CdZnSSe (P3m1, No. 156); PBEsol; lowest optical phonon at the zone centre (negative if imaginary) 27.05 cm⁻¹
rock-salt ZrC (Fm-3m); PBE; bulk modulus 223 GPa; vs lab value: bulk modulus 206 GPa (298 K)
yttrium neodymium oxide (YNdO<sub>3</sub>) (P3m1, No. 156); MACE-MPA-0 (machine-learned potential); formation energy -3.56 eV per atom
Al2InGaTeSe3, sheet, +2% biaxial strain in its plane; LDA (remark: doubtful); electron affinity 4.32 eV
cobalt nickel germanide (CoNi<sub>2</sub>Ge<sub>6</sub>) (I4/mmm, No. 139), under biaxial strain of +1% in the (001) plane; LDA; density of states within about 0.2 eV of the Fermi level 0.348 states/eV per atom; energy relative to the unstrained cell 1.548 meV/atom; mean in-plane stress, positive in tension 1.662 GPa
MoSTe (R3m), at 1 GPa; PBE+D2; hole mass (harmonic mean over directions) 0.853 m_e
Pt<sub>4</sub>CuAl<sub>3</sub> intermetallic (P3m1, No. 156); MACE-MPA-0 (machine-learned potential); lowest optical phonon at the zone centre (negative if imaginary) 39.54 cm⁻¹
CdHgSTe (P4/mmm), at 4.5 GPa; PBEsol; density of states within about 0.2 eV of the Fermi level 0.294 states/eV per atom; mean Fermi velocity 7.624 10⁵ m/s
Sn2Al (I4/mmm), -3% uniaxial strain along [110]; PBE; calculated band gap 0.00 eV
Ge<sub>2</sub>NCl, 2D slab, under an in-plane biaxial strain of +1%; LDA; ionization energy 4.97 eV
cesium rubidium manganese fluoride (CsRbMn<sub>2</sub>F<sub>8</sub>) (P4/nmm, No. 129); PBE+U; volume 16.6 Å³ per atom
cubic Ca<sub>3</sub>PCl<sub>3</sub>, under +2.4% shear between [110] and [001]; GW (G0W0 from PBE); calculated smallest direct gap 3.363 eV
Zn2TiGeO6 (R3); PBEsol; hole mass (harmonic mean over directions) 3.087 m_e
lead titanium oxide (PbTiO<sub>3</sub>) (Pm-3m, No. 221), lattice parameters set to PbHfO<sub>3</sub> values; WC (remark: doubtful); hole mass (harmonic mean over directions) 1.790 m_e
WTiV2S8 (C2/m); PBE; magnetic moment 0.09 μB per atom
lanthanum iridium germanide (LaIrGe<sub>3</sub>) (I4mm, No. 107), at a pressure of 2 GPa; PBE; density of states within about 0.2 eV of the Fermi level 0.314 states/eV per atom